Simulation summary

formula	theory	result
Pd$_{3}$B/H-terminated diamond (001)	r2SCAN	interfacial energy per unit area (γ$_{int}$) 1.63 J/m²
InAs$_{1-x}$Sb$_{x}$ (x = 0.0625)/AlSb heterojunction, pseudomorphic on GaSb(001)	HSE06 + spin-orbit coupling	conduction band step from InAs$_{0.9375}$Sb$_{0.0625}$ to AlSb 1.388 eV; valence band step from AlSb to InAs$_{0.9375}$Sb$_{0.0625}$ -0.140 eV; calculated E$_{g}$(InAs$_{0.9375}$Sb$_{0.0625}$) 0.208 eV; calculated E$_{g}$(AlSb) 1.456 eV